Computed values

Task: estimate the transition-state theory on ωB97M-V//r2SCAN+rVV10 result for the reaction C3H4F3S* → C3H3F3 + S* + H* at a full inhibitor layer of CF3C2H4SH (bound by CF3C2H4SH + OH* → C3H4SF3* + H2O; 3.3 per nm²) on a-HfO2 (6.7 OH/nm²) (simulation cell cross-section 1.19 nm²) (remark: r2SCAN+rVV10 missed its lab check on layers' densities and losses; one patch of a glass that a learned potential made; with estimated vibrations).
Answer: log10 of the rate constant of the forward reaction in s⁻¹ (250 °C) -7.4

Task: estimate the transition-state theory on optB88-vdW//r2SCAN+rVV10 result for the reaction C2F3O2* → C2F3O* + O* at a full inhibitor layer of CF3COOH (bound by CF3COOH → C2O2F3* + ½ H2; 5.6 per nm²) on bare TiN(100) (1.78 nm² cell) (remark: r2SCAN+rVV10 missed its lab check on layers' densities and losses; with estimated vibrations).
Answer: log10 of the rate constant of the forward reaction in s⁻¹ (250 °C) -11.0

Q: What does transition-state theory on rev-vdW-DF2//r2SCAN+rVV10 give for the reaction C4H10O3P* + H* → C4H10 + HO3P* at a full inhibitor layer of butylphosphonic acid (bound by BuPO3H2 + OH* → PC4H10O3* + H2O; 1.4 per nm²) on OH-terminated a-WO3 (4.1 OH/nm²) as a model for tungsten native oxide (simulation cell cross-section 1.46 nm²) (remark: r2SCAN+rVV10 missed its lab check on layers' densities and losses; a lower path may exist; one patch of a glass that a learned potential made; with estimated vibrations)?
A: The log10 of the rate constant of the forward reaction in s⁻¹ (250 °C) is -12.4.

Q: What does transition-state theory on optB88-vdW//r2SCAN+rVV10 give for the reaction C4H9S* → C4H9* + S* at a full inhibitor layer of butanethiol (bound by BuSH → C4H9S* + ½ H2; 7.0 per nm²) on bare (111) face of rhodium (simulation cell cross-section 0.99 nm²) (remark: r2SCAN+rVV10 missed its lab check on layers' densities and losses; a lower path may exist; its electronic state is in doubt; r2SCAN+rVV10's magnetism here may be an artefact; with estimated vibrations)?
A: The log10 of the rate constant of the forward reaction in s⁻¹ (250 °C) is -1.0.